First-principles data

GGA-PBEsol predicts that ordered Sn0.25Si0.25Ge0.5 (No. 156) has a volume of 24.9 Å³ per atom.